Calculated properties

Task: estimate the HISS result for a Si dangling bond (backed by two Si and one O) with added OH near the interface of SiO2 on Si0.75Ge0.25(001) strained to Si (0.8 Å into the Si0.75Ge0.25 from interface 2) (remark: one site in one model; shallow levels aren't counted; a lower structure may be missing).
Answer: stable charge across the gap of Si0.75Ge0.25 0.00 e